DFT results

Q: What does harmonic transition-state theory on rev-vdW-DF2 give for the Br-transfer step from adsorbed SiBr<sub>3</sub> to the W(110) surface, SiBr<sub>3</sub>* → SiBr<sub>2</sub>* + Br* (remark: this method missed its lab check on barriers; a reactant or product has no intact minimum; further bonds break past the saddle)?
A: The log10 of the forward rate coefficient in s⁻¹ at 200 °C is 12.2, the log10 of the forward rate coefficient in s⁻¹ at 300 °C is 12.2 and the log10 of the forward rate coefficient in s⁻¹ at 400 °C is 12.2.

Q: What does RPBE on r2SCAN+rVV10 geometries give for V adatom on free-standing O-doped 1H-MoS<sub>2</sub> monolayer (one upper-face S replaced by O) (remark: the same calculation in r2SCAN+rVV10 missed its lab check)?
A: The binding energy at the most stable site, relative to the free atom (positive = bound) is 2.15 eV, the transition-state energy for penetration relative to the free atom is 0.31 eV, the energy at the most stable site relative to an adatom on the pristine sheet is -0.13 eV and the energy at the through-sheet saddle point with respect to an adatom on the defect-free sheet is 2.33 eV.

Q: What does HSE06 on r2SCAN geometries give for an O atom (bonded to 4 In at 2.14 to 2.21 Å) in amorphous In-Ga-Zn-O (In:Ga:Zn = 4:1:1) (quenched sample no. 2, free of defects) (remark: such values missed their lab check; a learned potential made the glass)?
A: The oxygen-17 quadrupolar coupling C_Q is 1.05 MHz.

Task: estimate the r2SCAN+rVV10 result for the reaction H2S(g) → SH* + H* (dissociative adsorption) at two bonded surface atoms (bare Si and bare Si) on H/Si(110) surface, H-covered everywhere but the reaction site (slab model with a 1.25 nm² lateral cell).
Answer: ZPE correction to the activation barrier, relative to the adsorbed state -0.08 eV, ZPE contribution to the saddle-point energy relative to the separated reactants 0.01 eV, zero-point energy correction to the adsorption energy before reaction 0.09 eV and zero-point vibrational contribution to the energy of reaction, with the separated reactants as the zero of energy and the product as the final state 0.08 eV

Task: estimate the rev-vdW-DF2//r2SCAN+rVV10 result for Ti(OiPr)4 adsorbed on β-Si3N4(0001) with 6.0 OH and 6.0 NH per nm² (undissociated, 0.67 molecules/nm²) (remark: not checked against measurements; the surface is metastable, as it has a lower form).
Answer: ΔE<sub>ads</sub> (negative means binding) -1.17 eV

Q: What does HSE06 on r2SCAN geometries give for an In atom (neighbours O at 2.10, 2.16, 2.21, 2.22, 2.25 and 2.34 Å; nearest metal Zn at 2.92 Å; 2.89 Å from the defect) at interstitial H (charge 0; as H on metal; nearest metals Zn at 1.7 Å, Ga at 2.5 Å, Ga at 2.8 Å, Ga at 2.9 Å and In at 2.9 Å) in amorphous In-Ga-Zn-O (In:Ga:Zn = 1:2:1) (remark: a learned potential made the glass; this form is never the stable one in HSE06)?
A: The s-orbital spin population in the atom's PAW sphere is -0.001 electrons, the atomic p spin population (PAW sphere) is -0.002 electrons and the spin-up minus spin-down d occupation in the atom's PAW sphere is -0.001 electrons.

Q: What does RPBE on r2SCAN+rVV10 geometries give for a w-Al<sub>0.67</sub>Sc<sub>0.33</sub>N(0001) capacitor (Al(111) electrodes, shorted, V = 0) (8 cation planes thick, ordered alloy with zigzag chains of the rarer cation, fcc Al strained to fit the film, abrupt single-domain model, with 1 N added for each outermost cation at its top interface, at the top electrode) (remark: the same calculation in r2SCAN+rVV10 missed its lab check; an electrode reconstructed; a band edge is near the Fermi level in r2SCAN+rVV10, so carriers may spill into the film; includes any change in the interface's bonding)?
A: The change in electron Schottky barrier height on polarization reversal (P away from minus toward the electrode) is 1.38 eV.

Q: What does HSE06 ΔSCF on r2SCAN+rVV10 geometries give for an N atom (in a molecule with no bond to the surface; bonded to 2 C and Sn; accepting an H bond from O) of intact adsorbed Sn(NMe2)4 on a-SiO<sub>2</sub> functionalized with OH at 4.1 groups/nm² (0.69 nm⁻² coverage) (remark: its lab check passed, but had no case like this; one small patch, and a learned potential made the glass; the surface is metastable, as it has a lower form; at best metastable, as a reacted form is lower)?
A: The N 1s XPS binding energy referred to the vacuum level of the surface before adsorption and calibrated to a single measured peak is 404.85 eV.

Task: estimate the transition-state theory on rev-vdW-DF2//r2SCAN+rVV10 result for RuO4 adsorbed on a full inhibitor layer of ethanethiol (bound by EtSH → C2H5S* + ½ H2; 6.3 per nm²) on clean (0001) facet of Ru (A = 1.57 nm², P = 10 Pa) (remark: not checked against measurements; each molecule is taken to wait as the bound ion; it binds more strongly between the inhibitors; the adsorbed precursor is ionized, so this holds only at about one per cell; with estimated vibrations).
Answer: log10 of the equilibrium fractional coverage by the intact molecule at 250 °C, ignoring reactions -2.2

Q: What does DD-RSH-CAM give for N on S's site in zinc-blende CdS [F-43m] (remark: this method missed its lab check on levels)?
A: The photoluminescence linewidth at 300 K for recombination of a conduction-band electron with the defect in charge state 0 is 0.47 eV.

Task: estimate the B2GP-PLYP-D3(BJ)//ωB97X-D3(BJ) result for the gas-phase dissociative electron attachment e⁻ + GeH2Ph → GeHPh + H⁻ (remark: not checked against measurements).
Answer: 0 K thermochemical threshold energy 1.70 eV

Q: What does ωB97M-V//ωB97X-D3(BJ) give for gaseous Si(NMe2)2(OH) (name: bis(dimethylamido)(hydroxo)silicon)?
A: The E(cation//cation) − E(cation//neutral) is -1.58 eV and the ΔE for anion relaxation from the neutral equilibrium structure is -0.73 eV.

Q: What does DFT (PBEsol) give for randomly placed interstitial C atoms in RuAl [#221] (concentration of 11.8 per 100 host sites)?
A: The density is 7.69 g/cm³ and the volume change relative to the perfect crystal with the same number of lattice sites (uncertainty at least 0.5 percentage points) is 7.1 %.

Task: estimate the HSE06 (relaxed in HSE06) result for V_O in amorphous In-Ga-Zn-O (In:Ga:Zn = 3:2:1 at. ratio) (N = 174 atoms, sample 8) (remark: a learned potential made the glass; not checked against measurements).
Answer: effective long-range hopping barrier with the deepest site as energy zero, charge +2 1.34 eV

Q: What does transition-state theory on optB88-vdW//r2SCAN+rVV10 give for the reaction [C5H13O2Si]* + Mo(CO)6 → [C5H13O2Si]Mo(CO)5* + CO at a full inhibitor layer of trimethoxy(propyl)silane (bound by Si(nPr)(OMe)3 → SiC5H13O2* + CH2O* + ½ H2; 2.0 per nm²) on clean (110) facet of Mo (A = 1.54 nm², P = 10 Pa) (remark: not checked against measurements; from a constrained structure, not a true saddle; the top may be a constrained point on the way into the layer; with estimated vibrations)?
A: The Arrhenius activation energy of the reaction from the adsorbed state at 250 °C is 0.94 eV, the decadic logarithm of the rate coefficient in s⁻¹ for reaction out of the adsorbed state at 250 °C is 1.8, the log10(k_−1/s⁻¹) for the reverse step at 250 °C is 0.6 and the log10 of the reactive uptake coefficient at 250 °C is -9.5.

Q: What does HSE06 hybrid DFT give for a carbon antisite on the silicon site adjacent to a silicon vacancy (C<sub>Si</sub>–V<sub>Si</sub>) in 4H-SiC (4H polytype, charge -2, spin 1, on the hexagonal site of Si and the quasi-cubic site of Si, about C1 symmetry, nucleus: C with 4 C at 1.57 to 1.69 Å, part of the defect, 1.57 Å from the atom with the most spin)?
A: The smallest-magnitude principal value of the ¹³C hyperfine tensor is -14.3 MHz, the principal ¹³C hyperfine coupling constant of intermediate magnitude is -15.5 MHz, the A(¹³C) principal value (largest in magnitude) is -15.6 MHz and the core contribution to A<sub>iso</sub>(¹³C) is 2.02 MHz.

Q: What does r2SCAN meta-GGA give for F<sub>i</sub> diffusion in Ta<sub>2</sub>N [#162] (remark: not checked against measurements; reaching this path from the most stable site may cost more)?
A: The diffusion barrier in the (001) plane without zero-point correction is 0.95 eV and the zero-point-corrected activation energy for migration in the (001) plane is 0.90 eV.

Q: What does LAK on r2SCAN geometries give for an O atom (bonded to 3 Ga at 1.83 to 1.90 Å) in a-GaZnO (Ga:Zn = 5:1) (quenched sample no. 1, free of defects) (remark: such values missed their lab check; a learned potential made the glass)?
A: The oxygen-17 quadrupolar coupling C_Q is 6.32 MHz.

Q: What does ωB97X-D3(BJ) give for gaseous Mo(SiH3)2Br4?
A: The total dipole moment is 0.22 D.

Q: What does r2SCAN+rVV10 give for a gain peak (mostly the Ge-H stretch of GeH3 bonded to Si) in the infrared difference spectrum (after less before, reacting groups only, field normal to the surface, 20 cm-1 line width) of the step GeH4(g) → GeH3* + H* (at the two atoms of one dimer (bare Si and bare Si)) on clean Si0.75Ge0.25(001)-2×1 (computational cell 2.4 nm² in area) (remark: the product may have lower forms)?
A: The harmonic vibrational frequency is 2134 cm⁻¹.

Task: estimate the ωB97M-V//ωB97X-D3(BJ) result for the gas-phase dissociation AlMe(dmae)⁺ → Al(dmae)⁺ + CH3 (dmae: 2-dimethylaminoethoxo) (remark: not checked against measurements).
Answer: 0 K dissociation energy 3.82 eV

Task: estimate the r2SCAN+rVV10 result for wurtzite AlN alloyed with Ca and V at 8.33% and 4.17% of the cation sites, respectively (zero stress, one Al<sub>42</sub>Ca<sub>4</sub>V<sub>2</sub>N<sub>48</sub> special quasirandom structure (SQS), single-domain) (remark: not checked against measurements).
Answer: piezoelectric stress coefficient e<sub>33</sub> 1.58 C m⁻², piezoelectric stress coefficient e<sub>31</sub> -0.56 C m⁻², piezoelectric stress coefficient e<sub>15</sub> -0.31 C m⁻² and piezoelectric modulus e<sub>31</sub>,f of a laterally clamped film -1.16 C m⁻²

Q: What does B3LYP-D4/C-PCM give for the second transition state in the aqueous cleavage of the Si-N bond of Si(OH)2-NH in the ring Si(OH)2NH(SiH2NH) (a cluster model of silicon nitride) by water (3 further explicit waters, in pure water, associative path; at this point: Si-N breaks and 3 H transfers)?
A: The Si–N(leaving group) distance is 2.343 Å and the imag. freq. (abs. value) is 146 cm⁻¹.

Q: What does r2SCAN-D4//ωB97X-D3(BJ) give for gaseous PdF4⁺ (doublet, in loosely held pieces, cation of: palladium tetrafluoride) (remark: a ground state's spin is unsure)?
A: The quartet-state electronic energy with respect to the doublet state is -1.64 eV.

Task: estimate the PBEsol on r2SCAN geometries result for interstitial K in amorphous SiBCN containing 8% H (q = +1 e, Fermi level in mid-gap, arithmetic mean over the global-minimum sites of the cells) (remark: not checked against measurements; the glass is a bond-switching model; the guest binds to a flaw of the glass in some cells; the glass settled further in some cells).
Answer: solution energy with respect to elemental bulk K -1.63 eV and solution energy relative to an isolated K atom -2.55 eV

Q: What does PBEsol on HSE06 geometries give for interstitial Na (charge +1; 2.9 Å into the amorphous SiO2 from the interface; nearest its centre are Na at 0.0 Å, O at 2.4 Å and O at 2.5 Å) in a stack of SiO<sub>2</sub>/Si<sub>3</sub>N<sub>4</sub> (remark: atoms' shifts narrowly missed their lab check; one small model of the interface)?
A: The defect-induced initial-state Si 2p binding-energy shift for one atom 3.2 Å from the defect center (lower-valued of 2 site types at that distance) is 0.82 eV, the initial-state Si 2p core-level shift (CLS) in binding energy due to the defect for a single atom at 3.2 Å from its centre (higher in value of 2 inequivalent sites there) is 0.89 eV, the initial-state Si 2p BE with the defect minus that without it, for one atom 3.3 Å from the defect center is 0.80 eV, the initial-state O 1s BE with the defect minus that without it, for one atom 3.3 Å from the defect center is 0.68 eV, the initial-state Si 2p BE with the defect minus that without it, for one atom 3.4 Å from the defect center is 0.82 eV and the initial-state N 1s BE with the defect minus that without it, for one atom 3.4 Å from the defect center is 0.64 eV.

Task: estimate the HSE06 on r2SCAN geometries result for a Zn atom (bonded to 4 O; 3.76 Å from the defect) at interstitial H (charge +1; as a hydroxyl; nearest metals Ga at 2.2 Å, Zn at 2.3 Å, Zn at 2.4 Å, In at 3.1 Å and Ga at 3.1 Å) in low-density amorphous InGaZnO<sub>4</sub> (4.75 g/cm³) (remark: such values missed their lab check; a learned potential made the glass; includes a lasting rearrangement of the glass).
Answer: C_Q (e²qQ/h) of ⁶⁷Zn 43.2 MHz

Q: What does r2SCAN+rVV10 give for a free-standing (001) film of 6 cation layers cut from polar orthorhombic (Pca21) HfO2 (polar axis c, 1×2 cell, with 2 × (OH⁻ added on the positive face and H⁺ added on the negative face), doped with 1 Al for Hf and 1 interstitial H per 52 Å² cell, dopants in the outermost cation layer at the polarization's positive face) (remark: not checked against measurements; sensitive to the arrangement of H; the k-mesh can miss a band edge)?
A: The ionization potential (IP) on the positive-polarization side is 6.66 eV, the ionization energy (IE) at the face with negative polarization charge is 5.88 eV, the electron affinity E<sub>vac</sub> − E<sub>C</sub> on the side with positive bound polarization charge is 2.42 eV, the depth of the conduction band minimum below the vacuum level of the negative polar face is 1.64 eV and the calculated band gap E<sub>g</sub> (counting any surface states) is 4.24 eV.

Q: What does r2SCAN meta-GGA give for an O atom (bonded to 1 In, 1 Ga and 1 Zn at 1.87 to 2.13 Å) in amorphous In-Ga-Zn-O (In:Ga:Zn = 2:1:1) (quenched sample no. 1, free of defects) (remark: such values missed their lab check; a learned potential made the glass)?
A: The oxygen-17 quadrupolar coupling C_Q is 4.90 MHz and the EFG tensor asymmetry is 0.26.

Task: estimate the LDA on r2SCAN+rVV10 geometries result for a polar orthorhombic Hf<sub>0.5</sub>Zr<sub>0.5</sub>O<sub>2</sub>(001) thin film (space group Pca2_1) with silicon-terminated MoSi<sub>2</sub>(001) top and bottom electrodes shorted together (8 cation planes thick, ordered alloy, tetragonal MoSi2 strained to fit the film, abrupt single-domain model, polarization counted from cubic fluorite, polarized from bottom to top, with one O moved from the film's outermost layer into the electrode at the top interface, one per 53 Å², neutral cell) (remark: not checked against measurements; an unfinished lab check has two electrodes in the wrong order).
Answer: energy cost of moving the O atom from the film into the electrode 3.69 eV

Task: estimate the one-shot HSE06 on r2SCAN+rVV10 orbitals and geometries result for a free-standing Hf<sub>0.5</sub>Zr<sub>0.5</sub>O<sub>2</sub> slab (parent phase: tetragonal P42/nmc, orientation: (001), cation layers: 6) (3.6 x 3.6 x 5.2 Å reference cell for hkl, interleaved Hf and Zr planes, top and bottom surfaces each with 1 HCl adsorbed per 26 Å² cell) (remark: not checked against measurements; the film left that phase as it relaxed, and what it became depends on the search; sensitive to the arrangement of H; the k-mesh can miss a band edge).
Answer: average ionization potential of the two surfaces 8.59 eV, electron affinity averaged over both surfaces 3.50 eV and calculated band gap E<sub>g</sub> (counting any surface states) 5.08 eV

Task: estimate the ωB97X-D3(BJ) result for gaseous ZrCl3(NCO)⁻ (doublet, anion of: trichloro(isocyanato)zirconium).
Answer: Hirshfeld partial charge on zirconium 0.45 e, per-atom Cl Hirshfeld charge -0.33 e, Hirshfeld charge on the isocyanato ligand -0.46 e, Hirshfeld spin density on Zr 0.82, integrated spin density on each Cl atom (Hirshfeld partitioning) 0.04 and Hirshfeld spin population on the isocyanato ligand 0.06